Calculated properties

AlMe2(OiPr) adsorbed on bare monoclinic ZrO2(-111), adsorbed as the whole molecule, 0.75 per square nanometre / r²SCAN+rVV10 / shortest bond from adsorbate O to surface Zr: 2.18 Å / shortest bond from adsorbate Al to surface O: 1.81 Å / largest Al-O bond length change upon adsorption: 0.136 Å / largest Al-C bond length change upon adsorption: 0.027 Å / largest C-O bond length change upon adsorption: 0.027 Å